## Li3Cd [Fm-3m, #225]
PBE results
volume per atom: 18.4 Å^3/atom

## Rh [Fd-3m]
r2SCAN results
net magnetization: 1.00 μB per atom

## Fe5Co4Pd [P4/mmm, #123], +1% (001) biaxial strain
EAM (force field) results
remark: doubtful: it relaxed to a cell whose proportions differ from the given one's by over 8%
volume per atom: 11.7 Å^3/atom

## ordered Ge0.375Si0.625 [Cm, #8], under uniaxial strain of -1.5% in the [100] direction
PBEsol results
calculated E_gap: 0.30 eV